DFT results

Calculations on a Zn atom (with a share of the trapped electrons; neighbours O at 2.03, 2.03 and 2.30 Å; nearest metal Ga at 2.55 Å; 5.51 Å from the defect) at interstitial H (charge -1; as a hydroxyl; nearest metals Zn at 2.5 Å, Zn at 2.5 Å, Ga at 2.7 Å, In at 2.9 Å and Ga at 3.0 Å) in amorphous-phase InGaZnO₄ with r2SCAN ΔSCF (remark: not checked against measurements; a learned potential made the glass; it may ionize in a larger cell; metals trap two of the electrons, and in HSE06 such forms are almost never as stable as charge +1; without the cell's charged background, about 0.2 eV higher per unit of positive charge) yield an EB(Zn 2p) − ⟨EB(Zn 2p, defect-free film)⟩ of -0.27 eV.